neodymium sulfide iodide in R-3m by r²SCAN+rVV10 → nearest neighbours (Nd–S) 2.78 Å, nearest neighbours (Nd–I) 3.34 Å
Cr2 Mn1 O8 V1 in Cmmm by r²SCAN+U → nearest neighbours (V–O) 1.87 Å, nearest neighbours (Mn–O) 1.88 Å, nearest neighbours (Cr–O) 1.91 Å
Sr3Fe2CmO8 in Amm2 by r²SCAN+U → nearest neighbours (Fe–O) 1.87 Å, nearest neighbours (Cm–O) 2.26 Å, nearest neighbours (Sr–O) 2.41 Å
Ir1 La3 Ni2 Zn3 in P-62m by DFT (r2SCAN) → nearest neighbours (Ir–Zn) 2.62 Å, nearest neighbours (Ni–Zn) 2.85 Å, nearest neighbours (La–Ni) 2.96 Å
Ca2 Cr1 N2 in C2/m by DFT (r2SCAN) → nearest neighbours (Cr–N) 1.76 Å, nearest neighbours (Ca–N) 2.37 Å
CuIn3Ga3Ge2 in P-62m by DFT (r2SCAN) → nearest neighbours (Cu–Ga) 2.66 Å, nearest neighbours (Cu–In) 2.74 Å, nearest neighbours (Ga–Ge) 2.77 Å
Ag2 Ca1 Ge2 in P4/nmm by DFT (r2SCAN) → nearest neighbours (Ag–Ge) 2.50 Å, nearest neighbours (Ca–Ge) 3.25 Å
Ge2 Mg1 Pr2 in P4/mbm by DFT (r2SCAN) → nearest neighbours (Ge–Ge) 2.53 Å, nearest neighbours (Mg–Ge) 3.00 Å, nearest neighbours (Pr–Ge) 3.08 Å
Br15 Co1 Pa6 in Im-3m by r²SCAN+U+rVV10 → nearest neighbours (Co–Pa) 2.70 Å, nearest neighbours (Pa–Br) 2.89 Å
Pa2Fe2Ge2C in C2/m by DFT (r2SCAN) → nearest neighbours (Fe–C) 1.80 Å, nearest neighbours (Fe–Ge) 2.38 Å, nearest neighbours (Pa–C) 2.58 Å
Cr1 Ru1 Ta6 in I4/mmm by DFT (r2SCAN) → nearest neighbours (Ta–Cr) 2.73 Å, nearest neighbours (Ta–Ru) 2.73 Å, nearest neighbours (Ta–Ta) 2.82 Å
praseodymium cuprate in Cmce by r²SCAN+U → nearest neighbours (Cu–O) 1.91 Å, nearest neighbours (Pr–O) 2.33 Å
CaIr2GaSi in P4/nmm by DFT (r2SCAN) → nearest neighbours (Ir–Si) 2.36 Å, nearest neighbours (Ir–Ga) 2.53 Å, nearest neighbours (Ca–Ir) 3.11 Å
C22H14F2 in P-1 by r²SCAN+rVV10 → nearest neighbours (C–H) 1.08 Å, nearest neighbours (C–F) 1.36 Å, nearest neighbours (C–C) 1.37 Å
In1 Pd2 Y2 in Cmmm by DFT (r2SCAN) → nearest neighbours (Pd–Pd) 2.75 Å, nearest neighbours (Pd–In) 2.80 Å, nearest neighbours (Y–Pd) 2.88 Å
Ag2 Ge1 Sr8 in Cm by DFT (r2SCAN) → nearest neighbours (Sr–Ag) 3.18 Å, nearest neighbours (Sr–Ge) 3.25 Å
C6H11Cd2Cl5N2O3 in P-1 by r²SCAN+rVV10 → nearest neighbours (Cd–Cl) 2.53 Å
B2 Cr1 F8 in C2/m by r²SCAN+U+rVV10 → nearest neighbours (B–F) 1.35 Å, nearest neighbours (Cr–F) 1.98 Å
Ge2 Nd1 Pd1 in Cmcm by DFT (r2SCAN) → nearest neighbours (Pd–Ge) 2.44 Å, nearest neighbours (Nd–Ge) 3.25 Å
Ca2 Ge1 S4 in P21 by DFT (r2SCAN) → nearest neighbours (Ge–S) 2.20 Å, nearest neighbours (Ca–S) 2.85 Å
Bi1 Br8 Na2 Sn1 in P2/m by r²SCAN+rVV10 → nearest neighbours (Sn–Br) 2.72 Å, nearest neighbours (Bi–Br) 2.82 Å, nearest neighbours (Na–Br) 2.84 Å
H1 I1 Rb1 in C2/m by r²SCAN+rVV10 → nearest neighbours (H–H) 0.75 Å, nearest neighbours (Rb–H) 3.05 Å, nearest neighbours (H–I) 3.09 Å
As2 Ru3 V2 in R3m by DFT (r2SCAN) → nearest neighbours (Ru–As) 2.46 Å, nearest neighbours (V–Ru) 2.47 Å
B1 Ni2 O6 V1 in Pnma by r²SCAN+U → nearest neighbours (B–O) 1.43 Å, nearest neighbours (V–O) 1.69 Å, nearest neighbours (Ni–O) 1.99 Å
B1 La1 Mn2 Si2 in P4/mmm by DFT (r2SCAN) → nearest neighbours (Mn–B) 2.06 Å, nearest neighbours (Si–Si) 2.52 Å, nearest neighbours (La–B) 2.76 Å
B6 Bi3 O14 in P1 by DFT (r2SCAN) → nearest neighbours (B–O) 1.34 Å, nearest neighbours (Bi–O) 2.16 Å
Eu2 Mg1 Nb1 O6 in P21/c by DFT (r2SCAN) → nearest neighbours (Nb–O) 1.99 Å, nearest neighbours (Mg–O) 2.07 Å, nearest neighbours (Eu–O) 2.38 Å
Cs3 Sc2 Te6 Th1 in C2/m by r²SCAN+rVV10 → nearest neighbours (Sc–Te) 2.99 Å, nearest neighbours (Th–Te) 3.13 Å, nearest neighbours (Cs–Te) 3.69 Å
Sr8Ir2In in C2/m by DFT (r2SCAN) → nearest neighbours (Sr–Ir) 3.10 Å, nearest neighbours (Sr–In) 3.49 Å
Ag2 S6 Sc2 Ti1 in P-31m by DFT (r2SCAN) → nearest neighbours (Ti–S) 2.46 Å, nearest neighbours (Sc–S) 2.57 Å, nearest neighbours (Ag–S) 2.76 Å
lutetium oxysulfate in C2/c by DFT (r2SCAN) → nearest neighbours (S–O) 1.46 Å, nearest neighbours (Lu–O) 2.20 Å
ordered Mg1.5Zn2.5Ag in P-1 by DFT (r2SCAN) → nearest neighbours (Zn–Zn) 2.51 Å, nearest neighbours (Ag–Zn) 2.67 Å, nearest neighbours (Mg–Zn) 2.76 Å